First-principles data

Within LDA, polar orthorhombic (Pca21) Hf0.5Zr0.5O2 with Ti on 3.12% of the cation sites (stress-free, one quasi-random Zr16Hf15TiO64 cell) is found to have a mean static permittivity (at fixed strain) of 23.7, a static permittivity along the long axis a (at fixed strain) of 21.0, a static permittivity along b (at fixed strain) of 26.2 and a static permittivity along the polar axis c (at fixed strain) of 23.9.
the splitting of the free VBr⁺ molecular ion into a singly charged vanadium cation and a neutral bromine atom was studied in ωB97M-V//ωB97X-D3(BJ) (remark: not checked against measurements; includes a large, rough spin-orbit shift), where its dissociation energy at 0 K equals 2.84 eV.
The etch step *AlF3 + *O + HF(g) + HF(g) → *AlF3-F + *O-H + HF(g) (HF splitting its H-F bond over AlF3 and O, with a second HF as the proton's relay) on fluorinated α-Al2O3(0001), with 15.3 bridging F per nm² (surface area of 1.37 nm² per cell) was studied in RPBE//r²SCAN+rVV10 (remark: not checked against measurements), where its co-adsorption energy of both molecules before reaction (negative if bound) equals -0.10 eV.
Within PBEsol on r²SCAN geometries, Mg_Al at the PSF on the (11-20) plane in hexagonal AlN (aluminium nitride) (P63mc) (1/2[1-101] translation, in the -1 charge state) (remark: not checked against measurements) is found to have a segregation energy (on the site nearest the fault plane, negative if bound) of -0.237 eV.
interstitial H in non-crystalline In-Ga oxide of metal ratio In:Ga = 3:1 (charge state -1, H forms a hydroxyl on an O with two Ga neighbours (1.92, 2.22 Å) and one In (2.47 Å), nearest other O 2.38 Å from H) was studied in r²SCAN (remark: a learned potential made the glass; this method's wavenumbers just missed their lab check), where its harmonic O-H stretch wavenumber equals 3694 cm-1, its O-H bond length equals 0.969 Å and its Bader charge of H equals 0.56 e.
Within PBE0-D3(BJ)//ωB97X-D3(BJ), gaseous Zn(iPr)2 (name: diisopropylzinc) (remark: not checked against measurements) is found to have an adiabatic ionization energy of 7.37 eV.
Within r²SCAN, an O atom (bonded to 1 Ga and 2 Zn; 3.21 Å from the defect) at an O vacancy (charge +2; the missing O was bonded to 4 Zn; nearest metals Zn at 2.1 Å, Zn at 2.4 Å, Zn at 2.5 Å, Zn at 2.9 Å and Ga at 3.0 Å) in a-GaZnO (Ga:Zn = 1:2) (remark: not checked against measurements; a learned potential made the glass; includes a lasting rearrangement of the glass; without the cell's charged background, about 0.2 eV higher per unit of positive charge; with the core hole its sign may differ) is found to have an initial-state O 1s binding-energy shift (relative to its element's mean in the defect-free film) of -0.40 eV and an initial-state O 1s binding-energy shift (relative to the same atom without the defect) of 0.12 eV.
MoCl5 adsorbed on a full inhibitor layer of (dimethylamino)trimethylsilane (bound by SiMe3(NMe2) + H* → SiC3H9* + C2H7N; 2.8 per nm²), less one molecule per cell, on amorphous SiO2 with 4.1 OH/nm² (A = 1.45 nm² per cell) was studied in HSE06-D3(BJ)//r²SCAN+rVV10 (remark: not checked against measurements; one patch of a glass that a learned potential made; the slab has a lower form), where its molecular adsorption energy (negative if bound) equals -0.81 eV.
gaseous SnCp(OH) (name: (cyclopentadienyl)(hydroxo)tin) was studied in ωB97M-V//ωB97X-D3(BJ) (remark: not checked against measurements), where its vertical ionization energy equals 8.54 eV, its adiabatic ionization energy equals 8.00 eV, its vertical electron affinity equals 0.03 eV, its adiabatic electron affinity (the anion is rearranged) equals 0.52 eV and its anion vertical detachment energy (the anion is rearranged) equals 1.28 eV.
B(OH)2⁺ formation from gaseous BF(OH)2⁺ by neutral loss of F was studied in ωB97M-V//ωB97X-D3(BJ) (remark: not checked against measurements), where its dissociation energy at 0 K equals 1.75 eV.
Within PBEsol, the band of the C-H stretch of CH3 bonded to N (the 2nd highest in wavenumber of 5 such; 4 modes per cell) at the reacting site after the step Hf(NMe2)4 → Hf(NMe2)3* + NMe2* on clean Ru(0001) (in-plane cell area of 1.0 nm²) (remark: such values missed their lab check in r2SCAN+rVV10; the product may have lower forms) is found to have a harmonic wavenumber (intensity-weighted mean) of 2880 cm-1.
A C atom (in C4H12NSi; bonded to 3 H and C; one of 2 alike) of the adsorbed product of the step O-H* + SiH2(NEt2)2 → O-SiH2(NEt2)* + HNEt2 on hydroxylated m-ZrO2(-111) at a bridging OH coverage of 4.5 nm⁻² (surface coverage 0.75 nm⁻²) was studied in r²SCAN ΔSCF on r²SCAN+rVV10 geometries (remark: its lab check passed, but had no case like this; the product may have lower forms), where its core-level C 1s binding energy (from the vacuum level of the adsorbate-free surface, calibrated to one measured line) equals 289.62 eV.
ZnO (P63mc) with Al on 2.78% of the Zn sites (1.2×10²¹ cm⁻³) (periodic array of neutral dopants, at the undoped r2SCAN lattice, no spin-orbit coupling) was studied in LAK on r²SCAN geometries (remark: the same calculation in HSE06 missed its lab check), where its Fermi level above the valence band edge equals 2.628 eV, its rise of the absorption edge equals 1.301 eV, its optical effective mass of the electrons equals 0.471 m_e and its unscreened plasma energy equals 1.86 eV.
Within r²SCAN, an O vacancy holding two H in amorphous In2O3 (mean across sites) (remark: a learned potential made the glass; not checked against measurements) is found to have a reaction energy per H of filling the vacancy from H2 gas (negative if favourable) (charge 0 when empty and 0 when filled, Fermi level at the conduction band minimum) of 0.45 eV and a reaction energy per H of filling the vacancy from H2 gas (negative if favourable) (charge +2 when empty and 0 when filled, Fermi level at the conduction band minimum) of 1.12 eV.
The reaction Zn* + 2 F* + 2 HNMe2(g) → Zn vacancy + Zn(NMe2)2(g) + 2 HF(g) at a top Zn atom (originally bonded to 4 F and 1 O) on fluorinated w-ZnO(10-10) (11.9 F/nm²) (surface area of 1.34 nm² per cell) was studied in r²SCAN+rVV10 (remark: this method missed its lab check on which materials etch; the last uptake includes an O atom's return to its site; the surface is metastable, as it has a lower form), where its overall reaction energy per atom removed equals 4.00 eV.
adsorbed BCl3 on W(110) was studied in optB88-vdW//rev-vdW-DF2 (remark: the same calculation in rev-vdW-DF2 missed its lab check on binding energies), where its harmonic free energy of adsorption at 10 Pa (200 °C) equals -0.75 eV, its harmonic free energy of adsorption at 10 Pa (300 °C) equals -0.49 eV and its harmonic free energy of adsorption at 10 Pa (400 °C) equals -0.24 eV.
Within r²SCAN+rVV10, the reaction Ge2H6(g) → GeH3* + GeH3* (dissociative adsorption) at the two atoms of one dimer (bare Ge and bare Ge) on otherwise H-covered Si(001)-2×1 (2.36 nm² cell) (remark: not checked against measurements) is found to have an adsorption energy before reaction (negative if bound) of -0.50 eV and a reaction energy (from the separated reactants to the product) of -2.24 eV.
the second transition state in the aqueous cleavage of the Si-H bond of SiH(GeH3)2-H (a cluster model of SiGe) by HF2⁻ (3 further explicit waters, etchant at 1 mol/L, associative path; at this point: Si-H breaks and H transfer) was studied in B3LYP-D4/C-PCM, where its Si-H distance (bond to the leaving group) equals 1.838 Å and its magnitude of the imaginary frequency equals 310 cm-1.
Within r²SCAN+rVV10, a surface O atom (bonded to 2 H and 2 Zn; donating an H bond to F, donating an H bond to O; 0.1 Å below the adsorbate-free surface's top heavy atom) beside intact adsorbed WF6 on amorphous InGaZnO4 with 6.9 OH per nm² (coverage 0.86 per nm²) (remark: one small patch, and a learned potential made the glass; the surface is metastable, as it has a lower form; a bond of the surface opens) is found to have a shortest bond length O-H of 0.99 Å, a longest bond length O-H of 1.01 Å, a shortest bond length O-Zn of 2.10 Å, a longest bond length O-Zn of 2.24 Å, a hydrogen-bond length from H to its acceptor (donated to O) of 1.66 Å and a hydrogen-bond length from H to its acceptor (donated to F) of 1.67 Å.
gaseous In(NCO)2 (name: bis(isocyanato)indium) was studied in ωB97M-V//ωB97X-D3(BJ), where its In 5s share of the orbital emptied by vertical ionization equals 44 %, its N 2p share of the orbital emptied by vertical ionization equals 20 %, its In 5p share of the orbital emptied by vertical ionization equals 18 %, its O 2p share of the orbital emptied by vertical ionization equals 8 %, its share of the orbital emptied by vertical ionization that lies outside the free atoms' occupied shells equals 4 % and its root-mean-square radius of the orbital emptied by vertical ionization equals 2.1 Å.
Adsorbed Cl* on the (100) facet of cubic Cu (copper) (Fm-3m) ((9 -1 1) vicinal without reconstruction, 11.4 Å wide terraces separated by steps running along [011], step-bound Cl with 2-fold coordination to edge Cu, Cl–Cl spacing 7.6 Å along the step) was studied in PBEsol (remark: converged only to about 0.04 eV), where its change in the work function from the clean surface's equals 0.44 eV.
an extra Al atom in hydrogenated amorphous silicon nitride (SiN:H) with 20% H (charge +2, Fermi level at mid-gap, mean over cells' lowest sites) was studied in HSE06 on r²SCAN geometries (remark: not checked against measurements; the glass is a bond-switching model; charge or spin leaves the guest in some cells; the guest binds to a flaw of the glass in some cells), where its solution energy (against a free Al atom) equals -1.94 eV.
Within r²SCAN + Landauer transport, the fcc Rh(001)/N (6.9 atoms/nm²)/fcc Rh(001) interface (stack order bottom → top, close-packed rows ∥) (remark: this method missed its lab check on sharp joins of pure metals; an idealized interface; it has moments that may be an artifact) is found to have a specific resistance of 0.503 fΩ m², a mean electron reflection probability of 54.4 % and a Landauer conductance per area of 1.080 ×10¹⁵ S/m².
Substitutional P on the O site in monoclinic hafnium(IV) oxide (P21/c) (oxygen site having 3 hafnium neighbours, mean distance 2.08 Å, excess of spin-up over spin-down worth 0 μB at charge +5 and 1 μB at charge +4, charge +4 relaxed to a metastable form) was studied in HISS (remark: it has rearranged away from the named sites; one charge is never the lowest (negative U); an unsure charge correction; such values missed their lab check), where its emission width at 0 K (electron capture at charge +5) equals 0.46 eV.
gaseous TiOI⁻ (triplet, anion of: iodooxotitanium) was studied in ωB97X-D3(BJ), where its harmonic wavenumber (mode 1 of 3 in ascending order) equals 112 cm-1, its harmonic wavenumber (mode 2 of 3 in ascending order) equals 221 cm-1 and its harmonic wavenumber (mode 3 of 3 in ascending order) equals 983 cm-1.
The metal atom (of those within 4 Å) whose 1s level changes most at an O vacancy (charge +2) in amorphous In-Ga-Zn-O (In:Ga:Zn = 5:1:3) was studied in r²SCAN ΔSCF (remark: not checked against measurements; a learned potential made the glass; without the cell's charged background, about 0.2 eV higher per unit of positive charge; some sites aren't minima in HSE06; some sites include a lasting rearrangement of the glass), where its core-level In 3d binding-energy shift (relative to its element's mean in the defect-free film, mean over 10 sites where that is In) equals 0.37 eV, its core-level In 3d binding-energy shift (relative to its element's mean in the defect-free film, lowest of 10 sites where that is In) equals 0.10 eV and its core-level In 3d binding-energy shift (relative to its element's mean in the defect-free film, highest of 10 sites where that is In) equals 1.05 eV.
Hf/N-terminated HfN(100) with adsorbed HN(CH3)2 was studied in detailed balance with unit sticking on optB88-vdW//rev-vdW-DF2 (remark: the same calculation in rev-vdW-DF2 missed its lab check on binding energies; the program warned about an electronic state), where its log10 of the desorption rate constant in s⁻¹ (200 °C) equals 3.8, its log10 of the desorption rate constant in s⁻¹ (300 °C) equals 6.0 and its log10 of the desorption rate constant in s⁻¹ (400 °C) equals 7.6.
an isolated pair of neutral Si and Co atoms (lowest electronic state found, spin-unrestricted) was studied in scalar-relativistic MP2 (remark: unlike r2SCAN's), where its net number of unpaired spins (0.45 Å apart) equals 1.
Within r²SCAN, a-HfO2/a-In3GaZn2O8 interface with a nearby oxygen vacancy (2.9 Å into the amorphous In3GaZn2O8 from interface 1, total charge 0, reaction: the O vacancy + H2 → 2 H on its cations) (remark: one path at one site in one model; not checked against measurements) is found to have a reverse barrier of 1.16 eV.
gaseous Ni(NMe2)2 (name: bis(dimethylamido)nickel) was studied in binary-encounter-Bethe (BEB) theory on Hartree-Fock orbitals with an ωB97M-V threshold (remark: not checked against measurements; its ionization threshold is unsure; Hartree-Fock's electronic state may differ from DFT's; a ground state's spin is unsure), where its total electron-impact ionization cross section at 8 eV equals 0.130 Å², its total electron-impact ionization cross section at 10 eV equals 0.596 Å², its total electron-impact ionization cross section at 12 eV equals 1.27 Å², its total electron-impact ionization cross section at 15 eV equals 2.74 Å², its total electron-impact ionization cross section at 20 eV equals 6.37 Å² and its total electron-impact ionization cross section at 30 eV equals 12.0 Å².
Within HSE06, a H interstitial in 4H-carborundum (P63mc) (4H polytype, charge 0, spin 1/2, about C3v symmetry, nucleus: Si with 4 C at 1.88 to 1.89 Å, 3.95 Å from the atom with the most spin, mean of 3 alike) (remark: this charge is never the stable one) is found to have a net spin on the atom (in its Voronoi cell) of 0.017 electrons, a net s spin on the atom (in its PAW sphere) of 0.004 electrons, a net p spin on the atom (in its PAW sphere) of 0.009 electrons and a net d spin on the atom (in its PAW sphere) of 0.001 electrons.
Within r²SCAN-D4//ωB97X-D3(BJ), the gas-phase dissociative electron attachment e⁻ + MoMe6 → MoMe5 + CH3⁻ (remark: not checked against measurements) is found to have a thermochemical threshold energy at 0 K of 0.94 eV.